Calculated properties

| Formula | Method | Remark | Adsorption energy (negative if bound) [eV] | Formation energy (against HBr(g) and H2(g)) [eV] |
|---|---|---|---|---|
| atomic Br adsorbed on W(110) | optB88-vdW//rev-vdW-DF2 | the same calculation in rev-vdW-DF2 missed its lab check | -3.84 | -2.21 |